Calculations on tetragonal rubidium cesium zinc oxide RbCsZnO2 in I4mm with N12 (remark: without LO-TO splitting) yield a highest phonon wavenumber at q = 0 (without LO–TO splitting) of 748 1/cm.

With r2SCAN, we obtain for LiNbO3-type GeO3Zn (shear strain of +5.4% between the [1-100] and [11-20] directions) (remark: without LO-TO splitting) a highest phonon wavenumber at q = 0 (without LO–TO splitting) of 757 1/cm.